| Crystal | Case | Functional | Remark | Indium-115 quadrupolar coupling C_Q [MHz] | Quadrupolar asymmetry parameter ηQ |
|---|---|---|---|---|---|
| low-density a-InGaZnO₄ (ρ = 5.53 g/cm³) | In atom (bonded to 4 O; to 5 O without the defect; 2.64 Å from the defect) at an O vacancy holding one H (charge +1; as H on metal; the missing O was bonded to 3 In and 1 Ga; nearest metals Ga at 1.9 Å, In at 2.2 Å, In at 2.4 Å, In at 2.6 Å and Zn at 3.3 Å) | r2SCAN | such values missed their lab check, which had only other elements; a learned potential made the glass; includes a lasting rearrangement of the glass; the sign means little, as η is near 1 | -185 | 0.90 |